LDA predicts that ErCu4Zn (F-43m, No. 216) has a calculated electronic band gap of 0.00 eV.